DFT results

r²SCAN + SOC run on PbTcI₆ (space group C2/m, monoclinic) finished: mL(Tc) with the spin axis along [0.06 0 1] = 0.129 μ_B, μ_orb of Tc (spins ∥ b) = 0.085 μ_B
r2SCAN run on Sr2RhIr2 (space group Immm), 193Ir Mössbauer spectrum finished: electric quadrupole splitting at the iridium nucleus = -2.34 mm/s, iridium electric field gradient (Vzz) = -15.2 ×10²¹ V/m², EFG asymmetry (Ir) = 0.13
r²SCAN + SOC run on MgZrCo (space group Cmcm, orthorhombic) finished: magnetocrystalline anisotropy K = 0.050 MJ/m³, magnetic anisotropy energy (MAE) = 0.017 meV per magnetic atom
r2SCAN run on CrMn₂Rh (space group P4/mmm, tetragonal) (remark: may be wrong, to judge by measurements) finished: stiffness constant D in the magnon dispersion E = Dq² = 870 meV Å², exchange stiffness parameter = 31 pJ/m